Formula, Space group, Theory, Result
Cr3Pt, "Pm-3n, no. 223", DFT (r2SCAN), net spin moment 0.0 μ_B/atom
Li3Ni5O10, "P1, no. 1", r2SCAN+U, cell volume per atom 9 A^3/atom